Computed values

PBEsol ΔSCF on r2SCAN geometries run on 4H-carborundum [P63mc], O(C)-B(C) associate, 4H polytype, charge -1, on the C site with 4 Si at 1.89 Å, atom: Si with 2 C at 1.88 to 1.89 Å and 1 B at 1.99 Å, 2.0 Å from the defect (remark: such values missed their lab check; the frozen core may make Si's shifts 10 to 20% too large) finished: Si 2p core-level shift relative to the same site in the perfect crystal = -1.45 eV, Si 2p binding energy minus its site-averaged value in the defect-free lattice = -1.43 eV
transition-state theory with Eckart tunneling on ωB97M-V//ωB97X-D3(BJ) run on oxidative addition PtCl2(CO)(g) + N2H4(g) → Pt(NH2)2Cl2(CO)(g) (remark: this method missed its lab check on rates; spin-contaminated; may be far slower at low pressure; the pair may be trapped as a complex) finished: base-10 logarithm of the high-pressure-limit probability of reaction per collision at 100 °C = -13.7, base-10 logarithm of the high-pressure-limit probability of reaction per collision at 200 °C = -12.0, base-10 logarithm of the high-pressure-limit probability of reaction per collision at 300 °C = -10.8, base-10 logarithm of the high-pressure-limit probability of reaction per collision at 400 °C = -9.9